Task: estimate the r²SCAN+D3(BJ)-ATM result for Al_Zn in Rb2ZnAsH (P21/m, no. 11) (substitution level 1/6).
Answer: net spin magnetization integrated over the cell 1 μB and maximum local spin moment 0.049 μB

Task: estimate the HSE12s result for neutral V_Ag (site 2 of 4) in Ag5In2Sn (Pmmm, no. 47) (cell size N_atoms = 32) (remark: doubtful: the k-mesh, or the interpolation on it, may be too coarse).
Answer: average DOS within approximately ±0.4 eV of the Fermi level 0.291 states/eV per atom

Q: What does r²SCAN+D3(BJ)-ATM+SOC give for a (11-20) slab of Ta2AlC (R3m, no. 160) (t_film = 4.6 Å) (remark: doubtful: it includes the strain energy of another functional's geometry)?
A: The surface energy is 3.1 J/m².

Task: estimate the DFT (PBEsol) result for Ga5NP4 (I-4, no. 82).
Answer: CBM effective mass 0.11 mₑ